At the r²SCAN level, tetragonal Y₂Pd₂Bi (space group P4/mbm) shows an optical dielectric constant (real part, 633 nm) of 0.76 and an imaginary part of the dielectric constant at a wavelength of 633 nm of 19.
At the r²SCAN level, FeB-type EuCu shows an abs(C_Q) for Cu of 19.2 MHz and a highest zero-field quadrupole resonance frequency of the Cu nuclei of 11.0 MHz.
At the r²SCAN shifted to the HSE06 gap level, Rb4IrO4 (space group C2/m) shows a long-wavelength refractive index of 1.86, an electronic part of the relative permittivity (ε_el) of 3.48, a real refractive index (589 nm) of 1.95, a double refraction at long wavelengths of 0.255, an optical birefringence at 589 nm of 0.321 and a threshold energy for direct absorption of 1 per micrometer of 2.42 eV.
At the r²SCAN level, Y2Nb2C3 (space group C2/m) shows an Y 4d orbital occupancy per atom of 2.0, a Nb 4d orbital occupancy per atom of 3.9, a C 2p orbital occupancy per atom of 3.2 and a centroid of the occupied C 2p PDOS (E_F = 0) of -2.94 eV.
According to r²SCAN, La2MgIr4Sn3 (space group P-4m2) has a bulk modulus K of 128 GPa.
At the r²SCAN+rVV10 level, trigonal TaVCSe₂ (space group P3m1) shows an atomic volume of 16.1 Å³ per atom.
According to r²SCAN, tetragonal Y₅Mg (space group P4/mmm) has a CIE 1976 lightness of 76, a CIE 1976 a* coordinate of -1, a CIELAB yellow-blue coordinate b* of 1 and a CIELAB chroma of 2.
According to r²SCAN, orthorhombic Pd₂AgAu₅ (space group Pbam) has a 400–700 nm absorption cross section per volume of a sphere in water in the small-particle limit of 20 μm²/μm³ and a 700–1350 nm absorption cross section per volume of a sphere in water in the small-particle limit of 5.5 μm²/μm³.
According to r²SCAN+rVV10, trigonal TiTa₂Se₄S₂ (space group P3m1) has an orbital-resolved DOS at E_F for Ti 3d (eV⁻¹ per Ti atom) of 1.13, an orbital-resolved DOS at E_F for Ta 5d (eV⁻¹ per Ta atom) of 0.79, an orbital-resolved DOS at E_F for Se 4p (eV⁻¹ per Se atom) of 0.12 and an orbital-resolved DOS at E_F for S 3p (eV⁻¹ per S atom) of 0.084.
According to r²SCAN shifted to the HSE06 gap, orthorhombic TlCaHfF₇ (space group Cmcm) has an a-axis refractive index at 589 nm of 1.60, a refractive index n along [010] at λ = 589 nm of 1.61 and a n_c(589 nm) of 1.60.
At the r²SCAN+rVV10 level, trigonal NaTlTcBr₆ (space group P3̄1c) shows an average partial charge on sodium by Bader partitioning of 0.87 e, an average partial charge on thallium by Bader partitioning of 0.73 e, an average partial charge on technetium by Bader partitioning of 1.44 e and an average partial charge on bromine by Bader partitioning of -0.51 e.
According to r²SCAN, tetragonal SrMnGa₂Ge (space group P4/mmm) has a V_zz(Ge) of -16.6 ×10²¹ V/m², a germanium electric field gradient (EFG) asymmetry parameter of 0.00, an abs(C_Q) for Ge of 78.9 MHz and a highest zero-field quadrupole resonance frequency of the Ge nuclei of 13.1 MHz.
According to r²SCAN, Ti4CBi2N (space group P-3m1) has a V_zz(C) of 0.27 ×10²¹ V/m², a carbon electric field gradient (EFG) asymmetry parameter of 0.00, a V_zz(Bi) of -59.7 ×10²¹ V/m², a bismuth electric field gradient (EFG) asymmetry parameter of 0.00, an abs(C_Q) for Bi of 609 MHz and a highest zero-field quadrupole resonance frequency of the Bi nuclei of 101 MHz.
According to r²SCAN, tetragonal ZnAl (space group P4/nmm) has a D(E_F) of 0.27 per eV per atom.
According to r²SCAN shifted to the HSE06 gap, stillwellite-type LaSiBO₅ (space group P3₁21) has a threshold energy for direct absorption of 1 per micrometer of 7.17 eV, a calculated offset of the absorption onset above the band gap of 0.07 eV, a threshold energy for direct absorption of 10 per micrometer of 7.93 eV, a 589 nm absorption coefficient due to k-conserving transitions of 0.00 per μm and an ideal PCE at 0.5 μm absorber thickness (direct transitions only) of 0.0 %.
According to r²SCAN, tetragonal SrAlSi (space group I4₁md) has a CIE 1976 lightness of 67, a CIE 1976 a* coordinate of 3, a CIELAB yellow-blue coordinate b* of -2 and a CIELAB chroma of 4.
At the r²SCAN+rVV10 level, monoclinic Rb₃PmSb₂Te₆ (space group C2/m) shows a m_e* (DOS) of 0.86 m_0, an effective conduction band density of states (300 K) of 2e+19 cm^-3, an energy separation to the next conduction band of 0.30 eV, a hole effective mass of 0.72 m_0, a density-of-states mass m_d* for holes of 3.8 m_0 and a N_V (300 K) of 1.8e+20 cm^-3.
According to r²SCAN, Sr2AuSn3 (space group Fmmm) has a reflectance dip wavelength of 430 nm and a reflectance at the dip of 44 %.
At the r²SCAN+U+rVV10 level, cubic Cs₂MoCl₆ (space group Fm3̄m) shows a Mo magnetic moment of 1.45 Bohr magnetons.
According to r²SCAN, orthorhombic TaMnFe (space group Imma) has a Ta spin moment magnitude (with SOC) of 0.47 Bohr magnetons, a Mn spin moment magnitude (with SOC) of 2.36 Bohr magnetons, a Fe spin moment magnitude (with SOC) of 2.15 Bohr magnetons and a net spin moment μ_S from a spin-orbit calculation of 3.76 μB per formula unit.
According to r²SCAN+rVV10, TlAuI6 (space group P-1) has a Bader volume averaged over Tl sites of 33.2 Å3, a Bader volume averaged over Au sites of 23.6 Å3 and a Bader volume averaged over I sites of 42.9 Å3.
At the r²SCAN level, LaIrZnAl (space group R3m) shows a Bader volume averaged over La sites of 23.7 Å3, a Bader volume averaged over Ir sites of 32.6 Å3, a Bader volume averaged over Zn sites of 19.0 Å3 and a Bader volume averaged over Al sites of 9.4 Å3.
According to r²SCAN+rVV10, Sn-119 Moessbauer spectrometry of orthorhombic BaAu₂SnSe₄ (space group I222) has a Sn IS vs. CaSnO₃ or SnO₂ of 1.70 mm/s, a Sn Mössbauer ΔE_Q of -0.12 mm/s, a V_zz(Sn) of 1.39 ×10²¹ V/m² and a tin electric field gradient (EFG) asymmetry parameter of 0.13.
At the r²SCAN level, orthorhombic BaPt₂Ga₂ (space group Fddd) shows a maximum ρλ over the transport axes of 63.4 ×10⁻¹⁶ Ω m².
At the r²SCAN+rVV10 level, orthorhombic Ba₂SnSe₃F₂ (space group Pnma) shows a Pugh's ductility index (B/G) of 1.86, a P-wave velocity V_P of 3.69 km s⁻¹, a speed of sound (transverse waves) of 2.06 km s⁻¹, a mean sound speed of 2.30 km s⁻¹, a Debye temperature θ_D of 233 K and a minimum phonon thermal conductivity of 0.50 W/mK.
At the r²SCAN+rVV10 shifted to the HSE06 gap level, monoclinic C₄H₁₂Br₄PtS₂ (space group P2₁/c) shows a refractive index n at 33° from [100] (λ = 589 nm) of 2.12, a refractive index n along [010] at λ = 589 nm of 2.17 and a n (λ = 589 nm, E at 12° to c) of 2.24.
According to r²SCAN+rVV10, monoclinic K₃Sm₂AcTe₆ (space group C2/m) has a formation energy of -1.70 eV atom⁻¹.
At the r²SCAN level, HfZrFeIr (space group F-43m) shows a Hf magnetic moment of -0.23 Bohr magnetons, a Zr magnetic moment of -0.25 Bohr magnetons, a Fe magnetic moment of 1.87 Bohr magnetons and an Ir magnetic moment of 0.18 Bohr magnetons.
According to r²SCAN, hexagonal SrZnGe (space group P6₃/mmc) has a maximum ρλ over the transport axes of 81.0 ×10⁻¹⁶ Ω m².
According to r²SCAN, Hf2MnZn6 (space group P-3m1) has a Bader volume averaged over Hf sites of 16.0 Å3, a Bader volume averaged over Mn sites of 13.8 Å3 and a Bader volume averaged over Zn sites of 15.9 Å3.
At the HSE level, monoclinic AgSiF₅ (space group C2/c) shows a calculated smallest direct gap of 5.13 eV and a calculated SOC-corrected band gap of 5.04 eV.
At the r²SCAN+rVV10 shifted to the HSE06 gap level, C24H22FeN4O2 (space group P-1) shows a threshold energy for direct absorption of 1 per micrometer of 4.69 eV, a calculated offset of the absorption onset above the band gap of 0.30 eV, a threshold energy for direct absorption of 10 per micrometer of 5.46 eV, a 589 nm absorption coefficient due to k-conserving transitions of 0.00 per μm and an ideal PCE at 0.5 μm absorber thickness (direct transitions only) of 0.0 %.